PbLi2GeS4 [I-42m], -2.4% [001] uniaxial strain
functional: PET-OMAD-S (machine-learned potential)
E_strain: 1.307 meV atom⁻¹
uniaxial stress (tension positive): -0.903 GPa